Simulation summary

We ran HSE06 hybrid DFT on the Ca–vacancy complex (Ca_{Zr}–V_{O}) in monoclinic ZrO2 (in its lowest form at each charge) (remark: the supercell may bias an open shell's anisotropy; not checked against measurements) and found that its P_min (q = -1, E_F at VBM), lowest principal value of the elastic dipole tensor P_ij (P > 0 for expansion) is 3.4 eV, its middle of the three eigenvalues of the elastic dipole P, charge state q = -1, Fermi level pinned at the VBM, P > 0 for expansion is 4.4 eV and its elastic dipole tensor, max. principal value (q = -1, E_F at VBM, > 0 for expansion) is 10.5 eV.

When an O atom (bonded to 2 Si at 1.61 to 1.66 Å with an angle of 135°; 3.6 Å from the defect's centre; 0.5 Å into the Si from the interface) at a Si dangling bond (backed by three Si, a model of the Pb1 centre) with Sb in place of the Si (charge 0; 0.3 Å into the Si from the interface) in a stack of SiO2-covered Si(001) is calculated with r2SCAN ΔSCF on HSE06 geometries (remark: atoms' shifts narrowly missed their lab check; one small model of the interface; includes this model's interface dipole), the oxygen 1s binding energy minus its average over the interior of the amorphous SiO2 lacking the defect is -1.48 eV.

We ran r2SCAN meta-GGA on cadmium-doped GaSb (F-43m) with a dopant concentration of 5.5×10²⁰ atoms/cm³ (3.12% of the gallium replaced) (periodic array of neutral dopants, at the undoped r2SCAN+rVV10 lattice) (remark: not checked against measurements) and found that its spin-orbit correction to the Fermi level's depth below the valence band maximum of the undoped host with rigid bands at the same hole density is 0.173 eV.

We ran DFT (PBEsol) on bcc Mo asymmetric Σ75 (3 -4 0)/(2 -11 10) GB, 52.2° misorientation, with interstitial H (site ranked 190 of 210 from the most stable by a learned potential, 0.67 solute atoms per nm²) (remark: not checked against measurements) and found that its impurity segregation energy from the most stable site in the molybdenum bulk (negative if the impurity is bound) is -0.08 eV.

We ran HSE06 hybrid DFT on V_P near the interface of a HfO2 layer on the In-terminated InP(001) surface (8.0 Å into the InP from interface 1, the upper cation-terminated (001) face of InP against HfO2, at a site bonded to 4 In) (remark: one site in one model) and found that its net spin magnetic moment in charge state -1 is 0.00 μB and its smallest In-In interatomic distance across the vacant site (charge state -1) is 3.06 Å.

When the Y–vacancy complex (Y_{Hf}–V_{O}) in monoclinic HfO2 (on the O site with 3 Hf neighbours at a mean 2.08 Å, net spin 0 μB at charge -1 and 1 μB at charge -2) is calculated with HISS (remark: the pair isn't bound at some charges; this method missed its lab check), the (-/2-) thermodynamic transition level above the valence band edge is 6.34 eV and the (-/2-) thermodynamic transition level below the conduction band edge is 0.23 eV.

When the reaction As-Se + NH3 → As-NH2 + H-Se of one molecule with one As-Se bond in a-As2Se3 (at one 2.42 Å bond picked as typical, with the attacked As bonded to 3 Se, and the leaving Se to 2 As at an angle of 100° to the bond) is calculated with r2SCAN+rVV10 (remark: barely checked against measurements; a learned potential made the glass; probably about 0.2 eV too low, to judge by coupled cluster on molecules), the transition-state energy relative to the gas-phase molecule and pristine glass is 1.43 eV and the activation energy E_a from the lowest-energy pre-reaction state at the bond is 1.16 eV.

When one impact of a neutral 25 eV Ar atom on β-Si3N4(0001) slab with 6.0 F atoms and 6.0 NH groups per nm² (incident along the normal, aimed at a point 0.1 Å from the highest Si atom, on a line that passes 0.93 Å from F 1.1 Å above the top and 0.10 Å from Si 0.1 Å below the top, slab at 0 K, depths below the host's highest atom, negative above it) is calculated with r2SCAN molecular dynamics (remark: one trajectory, not a mean), the E_kin of the slab at 174.8 fs is 6.99 eV and the E_kin of the slab at 255.8 fs is 6.77 eV.